According to r2SCAN+rVV10, a free-standing (101) slab of tetragonal (P42/nmc) Hf0.5Zr0.5O2 with 6 cation layers (indexed on a 3.6 × 3.6 × 5.2 Å cell, Hf and Zr in alternate planes, bare, doped with 1 Ca for Hf and 1 O vacancy per 45 Å² cell, dopants in the outermost cation layer) (remark: not checked against measurements; the doped film is only metastable) has a solution energy (taking up rock-salt CaO and giving off monoclinic HfO2) of -1.481 eV per Ca and a change on doping in the vacuum-level step (face near the dopants minus far face) of -0.48 eV.

At the one-shot HSE06 on r2SCAN+rVV10 orbitals and geometries level, a free-standing HfO2 slab (parent phase: polar orthorhombic Pca21, orientation: (100), cation layers: 6) (polar axis c, 1×2 cell, bare, doped with 1 Ca for Hf and 1 O vacancy per 51 Å² cell, dopants in the outermost cation layer) (remark: not checked against measurements; the doped film is only metastable) shows a solution energy (taking up rock-salt CaO and giving off monoclinic HfO2) of -0.170 eV per Ca.